Computed values

When CaLa2SiO6 (R-3) is calculated with rSCAN, the calculated VBM–CBM gap is 4.8 eV.

We ran DFT-LDA on La4BiSbSe2 (P2/m) and found that its calculated VBM–CBM gap is 0.0 eV.

We ran HSE06+D3 on C14H14Cl2HgN2O (P-1) and found that its calculated VBM–CBM gap is 3.0 eV.

We ran optB88-vdW on TiSiGe (Fdd2) (+1% uniaxial strain along [100]) and found that its calculated VBM–CBM gap is 0.0 eV.

When PbIn2Te4 (lead indium telluride) (I422) is calculated with DSH, the calculated VBM–CBM gap is 1.2 eV.

We ran HSE on RbScS2 (rubidium scandium sulfide) (P63/mmc) and found that its calculated VBM–CBM gap is 2.8 eV.

We ran SCAN0 on Ba2PbMnO6 (barium lead manganese oxide) (P-3m1) (parallel spin alignment) and found that its calculated VBM–CBM gap is 4.0 eV.

When C6H12As2O8 (P-1) is calculated with r2SCAN+D3(BJ), the calculated VBM–CBM gap is 2.3 eV.

When CuIrSnSe4 (copper iridium tin selenide) (Imma) is calculated with TPSSh, the calculated VBM–CBM gap is 0.9 eV.

When the Nb-Fe-Ir-Ni compound NbFeIrNi (Pmmm) (-4.5% equibiaxial strain in (001)) is calculated with TPSS, the calculated VBM–CBM gap is 0.0 eV.

When AsCl5 (C2/m) is calculated with r2SCANh, the calculated VBM–CBM gap is 2.2 eV.

We ran HISS on the Cr-Ga compound CrGa3 (I4/mmm) (fixed CrAl3 cell) and found that its calculated VBM–CBM gap is 0.0 eV.